DFT results

crystal	space group	system	method	remark	result
In-Ga-O in the amorphous phase (In:Ga at. ratio 1:2)	-	H atom (neighbours Ga at 1.59 Å (which has 3 O); nearest O at 2.56 and 2.68 Å) at an O vacancy holding one H (charge +1; as H on metal; the missing O was bonded to 1 In and 2 Ga; nearest metals Ga at 1.9 Å, Ga at 2.0 Å, In at 2.3 Å, In at 3.3 Å and Ga at 3.5 Å)	r²SCAN	such values missed their lab check, which had only other elements; a learned potential made the glass	²H quadrupole coupling constant C_Q 0.067 MHz; quadrupole asymmetry parameter η 0.11
a-InGaZnO (In:Ga:Zn = 3:1:1)	-	In atom (bonded to 5 O and 1 H; to 5 O without the defect; 2.17 Å from the defect) at interstitial H (charge -1; as H on metal; nearest metals In at 1.8 Å, In at 2.2 Å, Ga at 2.9 Å, In at 3.0 Å and Zn at 3.7 Å)	HSE06 on r2SCAN geometries	such values missed their lab check, which had only other elements; a learned potential made the glass; usually not the lowest form at this charge; includes a lasting rearrangement of the glass; the sign means little, as η is near 1	¹¹⁵In quadrupole coupling C_Q (eQV_zz/h) -310 MHz
Al$_{7}$ScN$_{8}$	#8	point defect $\mathrm{As_{Al}}$, chemically ordered alloy, 2a site, 4 N neighbors, mean bond length 1.91 Å	DD-RSH-CAM	a charge may not be stable	ε(−4/−2) − E$_{v}$ 5.72 eV; E$_{c}$ − ε(−4/−2) 0.29 eV
Ni(PF$_{3}$)$_{3}$* → Ni(PF$_{3}$)$_{2}$* + PF$_{3}$* on Si-terminated NiSi$_{2}$(111)	-	-	harmonic transition-state theory on optB88-vdW//rev-vdW-DF2	the same calculation in rev-vdW-DF2 missed its lab check on barriers; the saddle has no imaginary mode on a rigid slab	base-10 logarithm of the forward reaction rate constant in s⁻¹ at 200 °C 11.4; base-10 logarithm of the forward reaction rate constant in s⁻¹ at 300 °C 11.6; base-10 logarithm of the forward reaction rate constant in s⁻¹ at 400 °C 11.8; log10 of the site-normalized backward rate constant in s⁻¹ at unit coverages, 300 °C 10.4
Ti in place of one Si atom 2.5 Å below the Si-terminated tetragonal MoSi2(112) surface	-	-	RPBE on rescaled rev-vdW-DF2 geometries	the same calculation in rev-vdW-DF2 missed its lab check on pure metals	reaction energy ΔE for host + Ti(s) → Ti-substituted host + Si(s) 0.27 eV; segregation energy E$_{seg}$ with respect to the same type of site at a depth of 4.4 Å (negative if this site is favoured) -0.35 eV
amorphous Si3N4 with 4.3 NH2 and 4.3 NH per nm²	-	reaction N-H* + HfCp(NMe2)3 → N-Hf(C5H5)(NMe2)2* + HNMe2 (HfCp(NMe2)3 = (cyclopentadienyl)tris(dimethylamido)hafnium) at a full inhibitor layer of benzenethiol (bound by PhSH + NH2* → C6H5S* + NH3; 3.4 per nm²), less one molecule per cell,, 1.16 nm² cell, gas at 10 Pa	transition-state theory on ωB97M-V//r2SCAN+rVV10	not checked against measurements; its edge-sharing tetrahedra may be unusually reactive; one patch of a glass that a learned potential made; the slab has a lower form; with estimated vibrations	k$_{B}$ T² d ln k/dT for the reaction from the adsorbed state at 250 °C 1.67 eV; log10 of the forward rate constant from the adsorbed state (s⁻¹) at 250 °C -6.2; log10 of the reverse rate constant in s⁻¹ at 250 °C 11.1; log10 of the reaction probability at 250 °C -16.9
Si–Ge pair (neutral atoms, isolated)	-	lowest-energy electronic solution found, vs. two non-interacting atoms	scalar-relativistic Hartree-Fock	not checked against measurements	pair potential V(r) at r = 0.5 Å 893.3 eV; pair potential V(r) at r = 0.6 Å 515.4 eV; pair potential V(r) at r = 0.7 Å 293.1 eV; pair potential V(r) at r = 0.8 Å 173.1 eV; pair potential V(r) at r = 0.9 Å 107.6 eV; pair potential V(r) at r = 1 Å 69.90 eV
gas-phase reaction SnCl4 + H2S → SnCl3(SH) + HCl	-	-	PBE0-D3(BJ)	not checked against measurements; the barrier from the reactants' complex may be much higher	apparent enthalpy barrier of the single step at 298 K, relative to infinitely separated reactants 54.5 kJ/mol; entropy of activation at 298 K and 1 bar (elementary step, from separated reactants) -137 J/(mol K)
180° domain wall of (010) orientation in Hf$_{0.982}$Si$_{0.018}$O$_{2}$ in its polar orthorhombic Pca2_1 structure	-	wall type with switched tetragonal distortion and zero relative shift of the polar layers, equivalent locally to Pbca, one random distribution of the cations, 168 sites in the model	PBEsol on r2SCAN+rVV10 geometries	not checked against measurements	E$_{DW}$ -27 mJ/m²
gas-phase reaction In(OSiMe3)3 → In(OSiMe3)2 + OSiMe3	-	-	a collision-limit estimate on r2SCAN-D4//PBE0-D3(BJ)	not checked against measurements	common logarithm of an upper bound on the high-pressure-limit rate constant in s⁻¹ at 200 °C -17.1; common logarithm of an upper bound on the high-pressure-limit rate constant in s⁻¹ at 300 °C -10.4; common logarithm of an upper bound on the high-pressure-limit rate constant in s⁻¹ at 400 °C -5.7
gas-phase formation of MoO$_{2}$ClI and HCl from MoO$_{2}$Cl$_{2}$ and HI by protonolysis	-	-	transition-state theory with Eckart tunneling on PW6B95-D3(BJ)//ωB97X-D3(BJ)	the same calculation in ωB97M-V missed its lab check on rates	log10(k$_{∞}$/cm³ molecule⁻¹ s⁻¹) at 100 °C -21.4; log10(k$_{∞}$/cm³ molecule⁻¹ s⁻¹) at 200 °C -19.7; log10(k$_{∞}$/cm³ molecule⁻¹ s⁻¹) at 300 °C -18.5; log10(k$_{∞}$/cm³ molecule⁻¹ s⁻¹) at 400 °C -17.7
clean Mo(110)	-	Cl atom (in AlCl; bonded to Al) of reacted AlCl3 (split into AlCl (on Mo) and 2 × Cl (on Mo)), coverage 0.89 × 10¹⁴ cm⁻²	r2SCAN on r2SCAN+rVV10 geometries	other products may be lower	net Bader charge of the chlorine atom in the ground state -0.81 e
unsupported (001) nanosheet comprising 2 cationic layers of orthorhombic Pca21-HfO$_{2}$	-	polar along c, 1 F⁻_ads (positive face) and 1 F_O (negative face) per 26 Å² surface cell, polarity labels refer to the as-cut slab	r2SCAN on r2SCAN+rVV10 geometries	not checked against measurements; the film left that phase as it relaxed, and what it became depends on the search	slab excess energy over the bulk crystal and isolated HF and H$_{2}$O at 0 K, divided by the combined area of both faces 0.920 J/m²; relative energy ΔE with the bulk m-phase (P21/c) and isolated HF and H$_{2}$O at 0 K as reference states 814.1 meV per cation; E$_{vac}$(P+ face) − E$_{vac}$(P− face) 1.00 eV
W growth on W(110) by thermal ALD, half-cycle A: WCl$_{5}$, half-cycle B: O$_{2}$	-	doses: 10 Pa for 2 s then 100 Pa for 10 s, with 5 s purges	a mean-field microkinetic model on rev-vdW-DF2 (worse than guessing on published processes)	this model missed its lab check; saturation is unsure, as dense layers rebuild the surface; no growth of W, with solid W17O47 favoured; that may be false, as this functional puts deposition too far uphill	net W growth per cycle at 100 °C 0.00 atoms/nm²; net W growth per cycle at 200 °C 0.00 atoms/nm²; net W growth per cycle at 300 °C 0.00 atoms/nm²; net W growth per cycle at 400 °C 0.00 atoms/nm²
CuAu-I ordered InGaAs2	P-4m2	Pt on Ga's site, net spin 0 μB at charge +1 and 1 μB at charge 0	HISS	the spin is unsure; such barriers missed their lab check, and real ones can be far lower	nonradiative electron capture barrier in the Marcus approximation, charge state +1 before capture 1.21 eV; classical barrier to hole trapping by the defect in charge state 0, from configuration-coordinate curves 0.02 eV; hole capture barrier from Marcus theory (initial charge state 0) 0.01 eV
bare Ru(0001)	-	tetrakis(dimethylamido)hafnium adsorbed on a full inhibitor layer of bis(dimethylamino)dimethylsilane (bound by SiMe2(NMe2)2 → SiC6H17N2* + ½ H2; 1.9 per nm²), less one molecule per cell,, 1.57 nm² cell	optB88-vdW//r2SCAN+rVV10	not checked against measurements	energy change on adsorption of the intact molecule (negative if bound) -1.35 eV
pristine am-InGaZnO$_{4}$ surface	-	intact adsorbed CO, coverage 0.86 × 10¹⁴ cm⁻²	r2SCAN on r2SCAN+rVV10 geometries	one small patch, and a learned potential made the glass; a bond of the surface opens	E$_{vac}$(with adsorbate) − E$_{vac}$(without adsorbate) 0.52 eV
α-quartz silicon dioxide	-	point defect $\mathrm{Te_{O}}$, lowest-energy configuration for each charge state	DD-r2SCAN	the supercell may bias an open shell's anisotropy; not checked against measurements	dΔE_f/dε for (001) in-plane biaxial strain (positive in tension), q = +1, ε$_{F}$ = 0 at the VBM -160 meV/%; rate of change of the formation energy with uniaxial-stress tensile strain along [100], q = +1, Fermi energy at the valence band edge, lowest value over orientations -123 meV/%; maximum strain derivative of the defect formation energy over orientations, uniaxial tension along [100], charge state +1, Fermi level at the VBM -37 meV/%
O at the asymmetric 35.4° grain boundary (1 -4 1)/(-11 -4 5) (Σ27) in L12 Al3Sc	-	minimum-energy arrangement found, solute density 1.88 atoms nm⁻²	r²SCAN	-	minimum O-Al internuclear distance 1.76 Å; average Voronoi volume of the O solute atoms 12.4 Å3
splitting of Si(OH)$_{3}$–CH$_{3}$ (a cluster mimicking low-k organosilica) at the Si–C bond by F⁻ in water	-	1 M etchant, 3 more waters treated explicitly, associative channel	r2SCAN-D4/SMD//B3LYP-D4	this method missed its lab check	ΔG$_{RC}$ relative to isolated reactants (T = 25 °C) -1.7 kJ/mol; relative Gibbs energy of TS1 (Si-F formation, 25 °C, separated reactants taken as zero) 55.1 kJ/mol; ΔG of the adduct intermediate with respect to the separate reactants at 25 °C 46.5 kJ/mol; ΔG of TS2 vs. separated reactants (Si–C cleavage + H transfer, 25 °C) 144.9 kJ/mol; Gibbs free energy change from the separated reactants to the product complex at 25 °C -71.3 kJ/mol
production of PF$_{3}$⁻ plus Ni(CO) by dissociative attachment of a free electron to vapor-phase Ni(CO)(PF$_{3}$)	-	-	r2SCAN-D4//ωB97X-D3(BJ)	not checked against measurements	thermochemical threshold E$_{th}$(0 K) 2.08 eV
zinc(II) oxide	-	$\mathrm{V_{O}}$–$\mathrm{V_{O}}$ complex, charge +1, spin 1/2, about C1 symmetry, nucleus: O with 4 Zn at 1.93 to 2.00 Å, 3.8 Å from the atom with the most spin	HSE	this charge is never the stable one	spin-up minus spin-down p occupation in the atom's PAW sphere 0.017 electrons
zinc-blende BP	F-43m	interstitial Ru	r²SCAN	-	Bader charge of the Ru atom in charge state +2 0.09 e; Bader charge of the Ru atom in charge state +1 0.02 e; Bader charge of the Ru atom in charge state 0 -0.01 e; Bader charge of the Ru atom in charge state -1 -0.12 e
HZO	#7	point defect $\mathrm{Ga_{Hf}}$, total spin moment of 2 μB in the +1 charge state and 1 μB in the 0 charge state, with a metastable structure in the 0 charge state	r²SCAN	the same atoms are lower as another defect; one charge would lose its carrier to a band; from an extrapolated curve; such values missed their lab check	E$_{rel}$ (q = +1, from the q = 0 geometry) 0.71 eV; HR factor, q = +1, starting at the q = 0 geometry 26